DFT results

## In2PSb (No. 156)
r2SCAN+D3(BJ) results
D(E) averaged from about 0.4 eV below to about 0.4 eV above E_F: 0.038 states/eV per atom

## 2H-CaGe2, Zn_Ge (site 2 of 2), 1 of 16 replaced
PBEsol results
D(E) averaged from about 0.4 eV below to about 0.4 eV above E_F: 0.137 states/eV per atom

## SnGe7 (Amm2)
PBE results
D(E) averaged from about 0.4 eV below to about 0.4 eV above E_F: 0.080 states/eV per atom

## GeSi2C2Sn (No. 156), neutral Va_C (next to 1 Si), periodic cell with 24 atoms
r2SCAN results
D(E) averaged from about 0.4 eV below to about 0.4 eV above E_F: 0.214 states/eV per atom

## Zr3Ag (No. 221), neutral Va_Zr (site 2 of 2), periodic cell with 32 atoms
PBE results
D(E) averaged from about 0.4 eV below to about 0.4 eV above E_F: 1.287 states/eV per atom

## IrCuAl4 (I422), neutral O interstitial, 24-atom cell
r2SCAN results
D(E) averaged from about 0.4 eV below to about 0.4 eV above E_F: 0.326 states/eV per atom

## Hf2SeTe3 (P3m1), Sb substituting for Te (site 3 of 3), 1 in 12
r2SCAN+rVV10 results
D(E) averaged from about 0.4 eV below to about 0.4 eV above E_F: 0.281 states/eV per atom

## W2MoGe2Si4 (No. 8), Ga_Si (next to 2 Ge, 3 Mo, 3 Si and 2 W), 1 of 12 replaced
r2SCAN results
D(E) averaged from about 0.4 eV below to about 0.4 eV above E_F: 0.174 states/eV per atom